WAu3 intermetallic in Fm-3m, No. 225 | EAM (force field) (remark: doubtful: the cell and its end members may not have kept one structure) | mixing energy relative to Au and W in the Im-3m structure 416.1 meV per atom
WAu intermetallic in Pm-3m, No. 221 | PET-OMat-S (machine-learned potential) | mixing energy relative to Au and W in the Im-3m structure 797.7 meV per atom